Computed values

| Formula | Symmetry | System | Method | Remark | E_vac − E_CBM [eV] |
|---|---|---|---|---|---|
| (100)-oriented TaSmNaKO5 surface | P4/nmm | slab thickness = 8.5 Å | DFT-r2SCAN | doubtful: the cells may differ in a second way, such as a distortion that only some of them made, so their differences needn't come from the stated change | 2.73 |
| Ga3PAs2 | - | thin film exposing the (010) face, ~10 Å thick ({10-10} of the parent hexagonal lattice), outermost As replaced by Sb | PBEsol+D3(BJ) | - | 3.78 |